Simulation summary

## α-cristobalite SiO2(101) with 4.9 single silanols per nm², surface O atom (bonded to H and Si, and to Zr of the adsorbate; 0.3 Å below the adsorbate-free surface's top heavy atom) beside intact adsorbed ZrCl4, coverage 0.61 per nm²
HSE06 ΔSCF on r²SCAN+rVV10 geometries results
remark: its lab check passed, but had no case like this
O 1s core ionization energy (relative to the vacuum level of the surface with no adsorbate, calibrated using one experimental peak): 538.91 eV
O 1s binding energy shift relative to the substrate peak: 0.95 eV

## hydroxylated α-Al2O3(1-102), with 4.1 terminal OH and 4.1 bridging OH per nm², surface O atom (bonded to 4 Al; 3.5 Å below the surface's top heavy atom; O-Al 1.83 to 2.13 Å; one of 5 alike)
HSE06 ΔSCF on r²SCAN+rVV10 geometries results
EB(O 1s) (E_vac = 0, calibrated to one experimental line): 535.49 eV
O 1s binding energy shift relative to the substrate peak: -0.27 eV

## bare (-111) surface of monoclinic HfO2, O atom (bonded to C; 5.3 Å above the adsorbate-free surface's top heavy atom) of intact adsorbed Mo(CO)6, 0.76 nm⁻² coverage
HSE06 ΔSCF on r²SCAN+rVV10 geometries results
remark: its lab check passed, but had no case like this
O 1s core ionization energy (relative to the vacuum level of the surface with no adsorbate, calibrated using one experimental peak): 537.92 eV
O 1s binding energy shift relative to the substrate peak: 2.44 eV